| formula | space group | theory | result |
|---|---|---|---|
| AgMg2InTe4 | I-42m | r2SCAN+rVV10 | me* (∥ ab) 0.17 m_0; effective mass of electrons along the crystallographic c axis 0.20 m_0 |
| TlScSnS3 | Cmcm | r2SCAN+rVV10 | electron effective mass along the a axis 0.33 m_0; me* along b 1.3 m_0; effective mass of electrons along the crystallographic c axis 3.1 m_0 |
| Cd2F6Mg | P4_2/mnm, tetragonal | r2SCAN | me* (∥ ab) 0.52 m_0; effective mass of electrons along the crystallographic c axis 0.48 m_0 |
| C13H22B2N2Zn | P-1, triclinic | r2SCAN+rVV10 | electron effective mass in a direction tilted 4 degrees from the c axis 1.8 m_0; electron m* at 5° relative to the a axis 2.5 m_0; electron effective mass m* along a direction tilted 2° from the reciprocal axis b* 19 m_0 |
| ThTe3 (thorium tritelluride) | Cmcm, orthorhombic | r2SCAN+rVV10 | electron effective mass along the a axis 0.11 m_0; me* along b 5.3 m_0; effective mass of electrons along the crystallographic c axis 6.0 m_0 |
| Fr2Ni3Se4 | Fmmm | r2SCAN+rVV10 | electron effective mass along the a axis 0.65 m_0; me* along b 1.2 m_0; effective mass of electrons along the crystallographic c axis 2.0 m_0 |
| F6K4Mg | R-3c, rhombohedral | r2SCAN | me* (∥ ab) 0.60 m_0; effective mass of electrons along the crystallographic c axis 0.61 m_0 |
| NaLi2SbBr6 | R3 | r2SCAN+rVV10 | me* (∥ ab) 1.1 m_0; effective mass of electrons along the crystallographic c axis 4.3 m_0 |
| Sr4N2HI | R-3m | r2SCAN | me* (∥ ab) 0.74 m_0; effective mass of electrons along the crystallographic c axis 1.1 m_0 |
| O6Pu2Th | P-3m1, trigonal | r2SCAN | me* (∥ ab) 3.8 m_0 |
| MoNb2O6 | C2/m, monoclinic | r2SCAN+U | me* along b 1.4 m_0; electron effective mass at 28° from [101] 3.3 m_0; electron effective mass in a direction tilted 28 degrees from the c axis 6.1 m_0 |
| AuITe | P2_1/c, monoclinic | r2SCAN+rVV10 | me* along b 0.44 m_0; electron effective mass at 3° from [10−1] 0.62 m_0; electron effective mass at 4° from [101] 2.3 m_0 |
| C11H12N6O3 | Cc, monoclinic | r2SCAN+rVV10 | electron effective mass in a direction tilted 5 degrees from the c axis 3.9 m_0; me* along b 11 m_0; effective electron mass at 5° to the a* axis 14 m_0 |
| AgP2S6Y | P-31c, trigonal | r2SCAN+rVV10 | me* (∥ ab) 0.97 m_0; effective mass of electrons along the crystallographic c axis 21 m_0 |
| YMnInBr6 | P-31c | r2SCAN+U+rVV10 | me* (∥ ab) 2.1 m_0; effective mass of electrons along the crystallographic c axis 3.5 m_0 |
| Ni3TeO6 (trinickel tellurate) | R3, rhombohedral | r2SCAN+U | me* (∥ ab) 0.42 m_0; effective mass of electrons along the crystallographic c axis 0.38 m_0 |